When the band of the O-H stretch of weakly hydrogen-bonded OH bonded to Si (the lower in wavenumber of 2 such; 2 modes per cell) at the reacting site before the step O-H* + SiMe3(OMe) → O-SiMe2(OMe)* + CH4 on α-cristobalite SiO2(101) with 4.9 single silanols per nm² (1.6 nm² cell) is calculated with rev-vdW-DF2 (remark: such values missed their lab check in r2SCAN+rVV10), the intensity-weighted mean harmonic frequency is 3539 1/cm.